formula; space group; case; method; result
Sr2Ag6Sn; P-3m1, no. 164; -; vdW-DF2; DOS near E_F (about ±0.2 eV) 0.452 states/eV per atom
Ta3WMn2; -; (101) film, about 12 Å thick ({310} on the underlying cubic axes), with Cr for the outermost Mn; hybrid DFT (HSE06); "DOS near E_F (about ±0.2 eV) 0.418 states/eV per atom; spin polarization around the Fermi energy 17.33 %; largest on-site spin moment 3.441 μB"
IrB; Cmcm; (100) surface, 10.1 Å film; DFT (r2SCAN); DOS near E_F (about ±0.2 eV) 0.258 states/eV per atom
(0001) Au6AgSn8 surface; R-3, no. 148; 12.5 Å film; HISS; DOS near E_F (about ±0.2 eV) 0.385 states/eV per atom